Calculated properties

Task: estimate the r2SCAN meta-GGA result for the Rh2Si/GaAs(100) interface.
Answer: interface energy 1.17 J/m²

Q: What does r2SCAN with HSE06 band edges give for the HfRh3/AlGaN2(0001) interface (remark: this method failed its lab check)?
A: The electron barrier is 1.93 eV and the hole barrier is 2.26 eV.

Q: What does r2SCAN+rVV10 give for P6422 TaSi2(0001) on Pm-3m NbIr3(111)?
A: The work of separation is 5.36 J/m², the shortest distance across is 2.47 Å and the contact potential is -1.10 eV.

Task: estimate the r2SCAN+rVV10 result for Pnma CaH2(001) on I4/mmm Bi2O2Te(112).
Answer: work of separation 1.11 J/m², shortest distance across 2.13 Å and interface dipole -1.07 eV

Q: What does r2SCAN meta-GGA give for Au in Cu at 450 K?
A: The free energy of segregation to grain boundaries is -0.335 eV, the segregation energy at the deepest site is -0.631 eV and the volume added per dissolved atom is 7.035 Å³.

Task: estimate the r2SCAN+rVV10 with HSE06 band edges result for an InTaO4(11-1)/SrNb2O6(011) stack.
Answer: valence offset (film less substrate) -0.79 eV and conduction offset (film less substrate) 0.05 eV

Task: estimate the r2SCAN+rVV10 result for P-4m2 AlGaAs2(112) [zincblende (110)] on Cmce KO(110).
Answer: work of separation 0.60 J/m², shortest distance across 1.79 Å and interface dipole 1.92 eV

Q: What does r2SCAN with hybrid band edges give for amorphous Al0.8Zr0.2O1.6 on 4H-SiC (remark: a learned potential made the glass)?
A: The hole barrier is 2.557 eV.